DFT results

hexagonal Co (P6$_3$/mmc), in tension along [2-1-13], other stresses relaxed by GGA-PBEsol (remark: not checked against measurements; approximate; only a few wavevectors were tested) => Cauchy stress at the first lattice instability (elastic type) 18.2 GPa, engineering strain at which the crystal first becomes unstable in tension 7.9 %
tetragonal AlTi (P4/mmm), L10 structure, in uniaxial strain normal to (100), lateral lattice held by r²SCAN (remark: not checked against measurements; run without spin, though a magnetic state lies lower at the highest stress; approximate; only a few wavevectors were tested) => ideal strength (true stress, limited by phonon instability) 24.0 GPa, engineering strain at which the crystal first becomes unstable in tension 20.4 %